tetragonal Sc6Co3RuNi2 [I4mm, No. 107]
functional: r²SCAN
mass per unit volume: 5.874 g/cc
mean nearest-neighbor separation: 2.714 angstrom
unit cell dimension a: 4.464 angstrom
cell parameter along the c axis: 18.86 angstrom
average distance from Ru to its 14 nearest neighbors: 2.915 angstrom
average distance from Co to its 14 nearest neighbors: 2.910 angstrom

cubic CaZnAgGa [F-43m, No. 216]
functional: MS2
electronic DOS in a window of about ±0.2 eV centered on the Fermi energy: 0.393 states/eV per atom
Fermi-surface average of vF: 7.982 10⁵ m/s

tetragonal CsAgPo [P4/nmm, No. 129], +3% (001) biaxial strain
functional: PBEsol+D3(BJ)-ATM+SOC
theoretical band gap: 0.00 eV

hexagonal Ta2NiAl3 [P63/mmc, No. 194]
functional: PBEsol
remark: without LO-TO splitting
highest optical phonon frequency at Γ: 553 cm^-1

rhombohedral FrLuSe2 [R-3m, No. 166], +0.8% (10-10) biaxial strain
functional: r²SCAN+SOC
E(ε) − E(0): 1.067 meV atom⁻¹
direction-averaged in-plane stress σip (positive for tension): 0.662 GPa

cubic VRuFe4 [F-43m, No. 216]
functional: PBEsol
remark: doubtful
net spin moment: 0.78 μ_B/atom

rhombohedral NaSbSe2 [R-3m, No. 166]
functional: PBEsol
remark: doubtful
directionally averaged lattice thermal conductivity κL at 300 K: 1.510 W/mK
basal-plane (⊥ c) lattice thermal conductivity at T = 300 K: 1.724 W/mK

monoclinic Ba2C2Te [C2/m, No. 12]
functional: HISS
remark: without LO-TO splitting
highest optical phonon frequency at Γ: 1982 cm^-1

tetragonal PtCu [P4mm, No. 99]
functional: BLYP
heat of formation: -0.11 eV/atom

orthorhombic NaAlSTe [I212121, No. 24]
functional: r²SCAN
mean electronic dielectric constant ε∞: 4.601
polarization-averaged long-wavelength refractive index: 2.145

orthorhombic PtPd2 [Cmcm, No. 63]
functional: PBEsol
lowest optical phonon frequency at Γ (imaginary shown as negative): 111.9 cm^-1

monoclinic ordered LaP0.25As0.25Sb0.5 [P2/m, No. 10], uniaxial [001] strain of -0.5%
functional: r²SCAN
electronic DOS in a window of about ±0.2 eV centered on the Fermi energy: 0.070 states/eV per atom
E(ε) − E(0): 0.206 meV atom⁻¹
uniaxial stress (tension positive): -0.410 GPa